{"formula": "Nb3Se4S2", "sg": "#156", "xc": "r²SCAN+rVV10", "DOS at EF [per eV per atom]": 0.37}
{"formula": "Nb3AuC2", "sg": "P63/mmc", "xc": "DFT (r2SCAN)", "DOS at EF [per eV per atom]": 0.40}
{"formula": "AgZn3Al2", "sg": "#26", "xc": "DFT (r2SCAN)", "DOS at EF [per eV per atom]": 0.29}
{"formula": "CeCuAl", "sg": "#189", "xc": "DFT (r2SCAN)", "DOS at EF [per eV per atom]": 0.96}
{"formula": "Y3Mg2Rh3Zn", "sg": "#38", "xc": "DFT (r2SCAN)", "DOS at EF [per eV per atom]": 0.49}
{"formula": "Mg5Pd6In", "sg": "#71", "xc": "DFT (r2SCAN)", "DOS at EF [per eV per atom]": 0.37}
{"formula": "SrLa2Mn3O9", "sg": "#165", "xc": "r²SCAN+U", "DOS at EF [per eV per atom]": 0.072}
{"formula": "HfZrRhZn", "sg": "#99", "xc": "DFT (r2SCAN)", "DOS at EF [per eV per atom]": 0.57}
{"formula": "LaPd2Cu3", "sg": "#65", "xc": "DFT (r2SCAN)", "DOS at EF [per eV per atom]": 0.33}
{"formula": "YRhCu2", "sg": "#139", "xc": "DFT (r2SCAN)", "DOS at EF [per eV per atom]": 0.25}
{"formula": "ordered RbMg0.5Zn1.5F6", "sg": "#166", "xc": "DFT (r2SCAN)", "DOS at EF [per eV per atom]": 0.27}
{"formula": "Ca4Pt2AgAu", "sg": "#166", "xc": "DFT (r2SCAN)", "DOS at EF [per eV per atom]": 0.50}
{"formula": "YMg3Sn6", "sg": "#11", "xc": "DFT (r2SCAN)", "DOS at EF [per eV per atom]": 0.36}
{"formula": "RhPd2Pt6", "sg": "#12", "xc": "DFT (r2SCAN)", "DOS at EF [per eV per atom]": 1.33}
{"formula": "Hf5Pd9P7", "sg": "#38", "xc": "DFT (r2SCAN)", "DOS at EF [per eV per atom]": 0.26}
{"formula": "V12Ga3As", "sg": "Pmmm", "xc": "DFT (r2SCAN)", "DOS at EF [per eV per atom]": 1.24}